crystal, symmetry, functional, result
Cu4Al3, R-3, DFT (r2SCAN), average net Bader charge per Cu atom -1.17 e; average net Bader charge per Al atom 1.57 e
Ra2NH, P-3m1, r²SCAN+rVV10, average net Bader charge per Ra atom 1.30 e; average net Bader charge per N atom -1.83 e; average net Bader charge per H atom -0.76 e
YMgPt, Pnma, DFT (r2SCAN), average net Bader charge per Y atom 1.68 e; average net Bader charge per Mg atom 1.46 e; average net Bader charge per Pt atom -3.14 e
RbNaSnF6, Pbcn, DFT (r2SCAN), average net Bader charge per Rb atom 0.93 e; average net Bader charge per Na atom 0.91 e; average net Bader charge per Sn atom 2.83 e; average net Bader charge per F atom -0.78 e
Mg6PdCu2, Immm, DFT (r2SCAN), average net Bader charge per Mg atom 1.41 e; average net Bader charge per Pd atom -3.43 e; average net Bader charge per Cu atom -2.51 e
Fe2P3Se, Pm, DFT (r2SCAN), average net Bader charge per Fe atom 0.45 e; average net Bader charge per P atom -0.20 e; average net Bader charge per Se atom -0.31 e
SbF3, P212121, DFT (r2SCAN), average net Bader charge per Sb atom 2.26 e; average net Bader charge per F atom -0.75 e
NdFeGe2, P-1, DFT (r2SCAN), average net Bader charge per Nd atom 1.52 e; average net Bader charge per Fe atom -0.05 e; average net Bader charge per Ge atom -0.73 e